Computed values

crystal & functional & remark & Schottky barrier height for holes [eV] \\
\hline
HfY/a-HfO$_2$ stack & r²SCAN with HSE06 band edges & a learned potential made the glass; doubtful & 4.57 \\